Calculated properties

| Crystal | Symmetry | Case | Functional | Result |
|---|---|---|---|---|
| Rb2MgCl4 | I4/mmm | - | r²SCAN+D3(BJ)-ATM | formation energy -2.30 eV/atom |
| LaCuO3 | R-3c | -2.4% uniaxial strain along [0001] | AM05 | D(E) averaged from about 0.2 eV below to about 0.2 eV above EF 0.272 states/eV per atom |
| NiAu3 | P4/mmm | - | r²SCAN+rVV10 | atomic volume 15.5 Å³ per atom |
| InAl3P2As2 | Amm2 | +3.6% uniaxial strain along [100] | DFT (LDA) | atomic volume 22.6 Å³ per atom |